{"compound": "O3-nickel dioxide", "system": "isolated sheet, 1L", "method": "TASK", "EA [eV]": 6.87}
{"compound": "calcium mercury bromide Ca₂HgBr₆", "space_group": "C2/m", "system": "isolated sheet, 4 layers thick", "method": "DFT (LDA)", "EA [eV]": 5.36}
{"compound": "scheelite-type calcium molybdate", "space_group": "I4₁/a", "system": "(001) surface, 11.3 Å thick film", "method": "DFT (LDA)", "EA [eV]": 4.48}
{"compound": "ordered Mg₀.₄Zn₀.₆S₀.₆Te₀.₄", "space_group": "R3m", "system": "(112̄0) surface, 6.1 Å thick film", "method": "DFT-PBEsol", "EA [eV]": 3.35}
{"compound": "Nd₂Fe₂O₃Se₂", "space_group": "I4/mmm", "system": "(100) surface, 3.9 Å thick film", "method": "DFT (r2SCAN)", "EA [eV]": 4.30}
{"compound": "YInO3", "space_group": "Pnma", "system": "(001) surface, 8.2 Å film", "method": "HISS", "EA [eV]": 3.16}
{"compound": "CsLi2Sb", "space_group": "Pmmn", "system": "(100) surface, 4.8 Å film", "method": "hybrid DFT (HSE06)", "EA [eV]": 1.58}
{"compound": "AuPS2", "space_group": "Pm", "system": "sheet, 3 layers", "method": "r²SCAN+D3(BJ)", "remark": "doubtful", "EA [eV]": 3.98}
{"compound": "barium scandium gold selenide BaScAuSe₃", "space_group": "P2₁/m", "system": "(010) surface, 4.1 Å thick film", "method": "DFT (LDA)", "EA [eV]": 3.91}
{"compound": "rubidium silver sulfide RbAgS₃", "system": "(001) thin film, approximately 10 Å thick, indexed in the unit cell of the ordered structure", "method": "vdW-DF2", "EA [eV]": 3.51}
{"compound": "Ac₂SiBr₂", "space_group": "P3̄m1", "system": "isolated sheet, 2 layers thick", "method": "rVV10", "EA [eV]": 4.33}
{"compound": "Sr₂ScO₃F", "space_group": "P4/nmm", "system": "(100) surface, 6.0 Å thick film", "method": "DFT (r2SCAN)", "EA [eV]": 1.13}